Calculated properties

At the r²SCAN+D4+SOC level, NaThCuS3 (Cmcm) (remark: doubtful: it includes the strain energy of another functional's geometry) shows a heat of formation of -1.65 eV/atom.
At the DFT (PBEsol) level, Ni (Fm-3m) shows a near-Fermi-level density of states (DOS, window half-width ≈ 0.2 eV) of 1.633 states/eV per atom, an average Fermi velocity of 2.874 10⁵ m/s, a spin polarization P close to the Fermi level of -79.17 %, a Hill-averaged shear modulus GH of 104.2 GPa, a VRH-averaged elastic modulus E of 270.9 GPa and an elastic constant C11 of 309.5 GPa. As measured, Ni (Fm-3m) has a shear modulus of 75.8 GPa (293 K), a Young's modulus of 207 GPa (fcc, average) and a C11 of 245 GPa (fcc).